DFT results

hexagonal In3 Ir2 Ta3 (space group P-62m, No. 189) by r2SCAN meta-GGA → ab-plane electron-phonon resistivity at room temperature 83.16 uOhm cm, c-axis resistivity due to electron-phonon scattering at room temperature 72.05 uOhm cm, electron-phonon interaction constant lambda 0.760, 300 K electron mean free path 3.540 nm
TiW3CN3 (space group P-6m2) by r2SCAN meta-GGA → ab-plane electron-phonon resistivity at room temperature 20.18 uOhm cm, c-axis resistivity due to electron-phonon scattering at room temperature 13.93 uOhm cm, electron-phonon interaction constant lambda 0.230, 300 K electron mean free path 10.84 nm